Calculated properties

BaCaSn in Pnma by AMSET without the carriers' screening of phonons (r²SCAN's bands fitted to HSE06's, with spin-orbit coupling) -> share of polar phonons in the pure crystal's scattering of holes at 900 K 90 %, ratio of the best axis's peak power factor with holes at 900 K by AMSET to the worst axis's at that doping 5.9, peak power factor with holes at 900 K by AMSET along the best axis 10.7 μW/(cm K²), conductivity with 10¹⁹ holes per cm³ at 900 K by AMSET 10 S/cm, mobility with 10¹⁹ holes per cm³ at 900 K by AMSET 4 cm²/(V s)
Zn<sub>3</sub>BeTe<sub>4</sub> in P-43m by AMSET without the carriers' screening of phonons (r²SCAN's bands fitted to HSE06's, with spin-orbit coupling) -> share of polar phonons in the pure crystal's scattering of holes at 900 K 91 %, ratio of the best axis's peak power factor with holes at 900 K by AMSET to the worst axis's at that doping 1.0, peak power factor with holes at 900 K by AMSET along the best axis 19.6 μW/(cm K²), conductivity with 10¹⁹ holes per cm³ at 900 K by AMSET 36 S/cm, mobility with 10¹⁹ holes per cm³ at 900 K by AMSET 22 cm²/(V s)
CsGaSe3 in P21/c by AMSET without the carriers' screening of phonons (r²SCAN's bands fitted to HSE06's, with spin-orbit coupling) -> share of polar phonons in the pure crystal's scattering of holes at 900 K 99 %, ratio of the best axis's peak power factor with holes at 900 K by AMSET to the worst axis's at that doping 5.8, peak power factor with holes at 900 K by AMSET along the best axis 1.4 μW/(cm K²), conductivity with 10¹⁹ holes per cm³ at 900 K by AMSET 1 S/cm, mobility with 10¹⁹ holes per cm³ at 900 K by AMSET 0.0 cm²/(V s)
As2Te2Se in R-3m, temperature: 900, bands: hse06, carriers: holes, doping: 19 by AMSET without the carriers' screening of phonons (r²SCAN's bands fitted to HSE06's, with spin-orbit coupling) -> share of polar phonons in the pure crystal's scattering of holes at 900 K 77 %, rate at which polar phonons scatter holes in the pure crystal at 900 K 136.7 per ps, Seebeck coefficient with 10¹⁹ holes per cm³ at 900 K by AMSET 445 μV/K
CdBe<sub>2</sub>Se<sub>3</sub> in Cc by AMSET without the carriers' screening of phonons (r²SCAN's bands fitted to HSE06's, with spin-orbit coupling) -> share of polar phonons in the pure crystal's scattering of holes at 900 K 97 %, ratio of the best axis's peak power factor with holes at 900 K by AMSET to the worst axis's at that doping 1.6, peak power factor with holes at 900 K by AMSET along the best axis 11.1 μW/(cm K²), conductivity with 10¹⁹ holes per cm³ at 900 K by AMSET 10 S/cm, mobility with 10¹⁹ holes per cm³ at 900 K by AMSET 6 cm²/(V s)
MgZn<sub>3</sub>Se<sub>4</sub> in I-42m by AMSET without the carriers' screening of phonons (r²SCAN's bands fitted to HSE06's, with spin-orbit coupling) -> share of polar phonons in the pure crystal's scattering of holes at 900 K 95 %, ratio of the best axis's peak power factor with holes at 900 K by AMSET to the worst axis's at that doping 1.0, peak power factor with holes at 900 K by AMSET along the best axis 13.6 μW/(cm K²), conductivity with 10¹⁹ holes per cm³ at 900 K by AMSET 10 S/cm, mobility with 10¹⁹ holes per cm³ at 900 K by AMSET 6 cm²/(V s)
WTe2 in R3m by AMSET without the carriers' screening of phonons (r²SCAN's bands fitted to HSE06's, with spin-orbit coupling) -> share of polar phonons in the pure crystal's scattering of holes at 900 K 56 %, ratio of the best axis's peak power factor with holes at 900 K by AMSET to the worst axis's at that doping 11.7, peak power factor with holes at 900 K by AMSET along the best axis 77.6 μW/(cm K²), conductivity with 10¹⁹ holes per cm³ at 900 K by AMSET 70 S/cm, mobility with 10¹⁹ holes per cm³ at 900 K by AMSET 43 cm²/(V s)
SrGa4Se7 in Pmn21 by AMSET without the carriers' screening of phonons (r²SCAN's bands fitted to HSE06's, with spin-orbit coupling) -> share of polar phonons in the pure crystal's scattering of holes at 900 K 86 %, ratio of the best axis's peak power factor with holes at 900 K by AMSET to the worst axis's at that doping 4.2, peak power factor with holes at 900 K by AMSET along the best axis 3.1 μW/(cm K²), conductivity with 10¹⁹ holes per cm³ at 900 K by AMSET 1 S/cm, mobility with 10¹⁹ holes per cm³ at 900 K by AMSET 1 cm²/(V s)